* wurtzite AlN with B on 8.33% of the cation sites, (0001) film at +1% biaxial strain, one quasi-random Al44B4N48 cell: r2SCAN+rVV10 (remark: this method missed its lab check) ε∞ (E ⊥ c) 4.30, high-frequency relative permittivity ε$_∞$ along c 4.46
* otherwise H-covered Si(110), reaction CH3* + H* → CH4(g) (recombinative desorption) at two top atoms that surface each other across a trough (Ge-CH3 and Ge-H), 1.25 nm² cell: transition-state theory on r2SCAN+rVV10 (remark: this method missed its lab check on barriers; a state with two lone dangling bonds may have a lower, spin-polarized form) log k (base 10, s⁻¹) relative to the beginning of the reaction pathway, T = 400 °C -4.3, log k (base 10, s⁻¹) relative to the beginning of the reaction pathway, T = 600 °C -0.3, log k (base 10, s⁻¹) relative to the beginning of the reaction pathway, T = 800 °C 2.2, log k (base 10, s⁻¹) relative to the beginning of the reaction pathway, T = 1000 °C 3.9
* free-standing (111) slab of monoclinic (P21/c) ZrO$_2$ with 2 cation layers, with 4 H2O taken up on each face per 49 Å² cell: r2SCAN+rVV10 (remark: this method missed its lab check) specific surface energy (mean of both faces, relative to the crystal and free H2O at 0 K) -0.2 J m-2, adsorption energy per H$_2$O relative to the bare film (negative if favorable) -1.306 eV
* clean tungsten (110) surface, ordered monolayer of the phosphonic acid C12H24F3O3P (R-PO(OH)2 → RPO3H* + ½ H2, R = 12,12,12-trifluorododecyl), 3.54 molecules per nm², 1 per cell: BEEF-vdW on rev-vdW-DF2 geometries (remark: not checked against measurements) reaction energy per molecule relative to the uncoated surface and gas-phase molecules (negative = favorable) -3.11 eV, substrate work function before coating 5.05 eV